Computed values

When a (100) slab of monoclinic ordered In$_{0.8}$Al$_{0.2}$P$_{0.4}$As$_{0.6}$ (C2) (4.7 Å film) is calculated with PET-OMAD-S (machine-learned potential), the E$_{surf}$ is 0.91 J m-2.
We ran PBE+D3(BJ) on a sheet of HfPt3Se8 (P2/m) (2 layers) and found that its ionization potential is 5.01 eV.